Calculated properties

Calculations on ordered AlSb0.75As0.25 in P-43m with rSCAN (remark: doubtful: it includes the strain energy of another functional's geometry) yield an E_mix (ref. AlSb and AlAs, both F-43m) of 26.39 meV atom⁻¹.